Simulation summary

Task: estimate the hybrid DFT (HSE06) result for Zn5In2TeSe7 (Cm).
Answer: computed band gap 1.45 eV

Task: estimate the hybrid DFT (HSE06) result for the (0001) surface of Cu2Sn3 (P63/mmc) (12.6 Å film).
Answer: work function Φ 4.24 eV

Task: estimate the r2SCAN+SOC result for a neutral Mo-on-W antisite in TiTaWMo (F-43m) (32-atom cell).
Answer: DOS near E_F (about ±0.4 eV) 1.155 states/eV per atom

Task: estimate the DFT (r2SCAN) result for a (100)-oriented tetragonal PdPt₂Ti₂ surface (P4/mbm) (thickness t = 7.3 Å).
Answer: surface energy per unit area 2.28 J m⁻²

Task: estimate the DFT (r2SCAN) result for a (110)-oriented tetragonal CdPb₄S₅ surface (I4) (thickness t = 19.4 Å).
Answer: E_vac − E_CBM 3.11 eV

Task: estimate the PET-OMat-S (machine-learned potential) result for a neutral vacancy on the calcium sublattice in cubic PdRhCa₂ (Fm3̄m) (32-atom cell, chemical potentials of the pure elements).
Answer: formation energy E_f 2.94 eV

Q: What does r2SCAN+SOC give for a (100)-oriented monoclinic Y₅TeSe₅ surface (C2/m) (thickness t = 12.2 Å)?
A: The work function Φ is 3.16 eV.

Q: What does DFT (LDA) give for a (110) slab of AlMn₂Mo (thickness of about 8 Å, with substitution of the outermost Al by Ga)?
A: The net spin moment is 0.48 μB/atom.

Task: estimate the SevenNet-0+D3(BJ) (machine-learned potential) result for orthorhombic Sn₂CaO₃ (Pnma).
Answer: arithmetic mean of the Voigt and Reuss shear moduli 12.29 GPa, Young's modulus E in the Hill approximation 31.07 GPa and ν_H 0.264

Q: What does PET-OMat-S (machine-learned potential) give for monoclinic Mo₃Tb₂Si₄ (P2₁/c)?
A: The atomic volume is 16.9 Å³/atom.

Task: estimate the hybrid DFT (HSE06) result for tetragonal RuNb₂Ta₂ (I4/mmm) (remark: doubtful: it includes the strain energy of another functional's geometry).
Answer: formation enthalpy -0.33 eV per atom

Task: estimate the DFT (r2SCAN) result for a (100)-oriented tetragonal PbPd₂Ce₂ surface (P4/mbm) (thickness t = 11.7 Å).
Answer: DOS near E_F (about ±0.2 eV) 3.076 states/eV per atom

Q: What does DFT (PBEsol) give for monoclinic Sn₂GeSi₂ (C2/m)?
A: The computed band gap is 0.00 eV.

Q: What does hybrid DFT (HSE06) give for a (100)-oriented tetragonal NaBGeO₄ surface (I4̄) (thickness t = 12.1 Å)?
A: The average nearest-neighbor distance is 1.613 angstrom, the film thickness (nucleus to nucleus) is 11.63 angstrom and the separation of the closest pair of atoms is 1.283 angstrom.

Q: What does DFT (PBEsol) give for a (110)-oriented cubic AlNaFr₂Cl₆ surface (Fm3̄m) (thickness t = 7.3 Å)?
A: The surface energy per unit area is 0.22 J m⁻².

Task: estimate the DFT (PBEsol) result for hexagonal Al₃RhNb₂ (P6₃/mmc).
Answer: formation enthalpy -0.60 eV per atom

Task: estimate the BLYP result for orthorhombic Al₆CoRh₂Ru₃ (Immm).
Answer: DOS near E_F (about ±0.4 eV) 0.438 states/eV per atom

Q: What does HSE12s give for the (11-20) surface of CsRbHCl (R3m) (4.5 Å film)?
A: The computed min. direct gap is 3.666 eV.

Q: What does PET-OMat-S (machine-learned potential) give for a neutral vacancy on the tin sublattice in tetragonal SnMoTi (I4/mmm) (30-atom cell, chemical potentials of the pure elements)?
A: The formation energy E_f is 1.57 eV.

Q: What does hybrid DFT (HSE06) give for a gold substitutional on silver (site 2 of 2) in orthorhombic Ag₃PSe₄ (Pmn2₁) (1 out of 12) (remark: doubtful: this method may have relaxed the cell to another structure than the given one)?
A: The computed largest gap near E_F is 1.549 eV and the computed E_gap (HOMO-LUMO) is 1.549 eV.

Q: What does vdW-DF3-opt2 give for hexagonal Al₃Ni₂CoHf₃ (P6̄2m)?
A: The DOS near E_F (about ±0.4 eV) is 0.643 states/eV per atom.

Q: What does DFT (r2SCAN) give for neutral aluminum on the gallium site in a sheet of AlGaSe₃ (60-atom supercell)?
A: The computed largest gap near E_F is 2.545 eV and the computed E_gap (HOMO-LUMO) is 2.545 eV.

Q: What does rVV10 give for a sheet of NbMo3S4Se4 (Cm) (2 layers)?
A: The computed band gap is 0.00 eV.

Task: estimate the DFT (r2SCAN) result for the (001) surface of AgS2 (Pa-3) (9.2 Å film).
Answer: average nearest-neighbor distance 2.210 angstrom, film thickness (nucleus to nucleus) 7.381 angstrom and separation of the closest pair of atoms 2.004 angstrom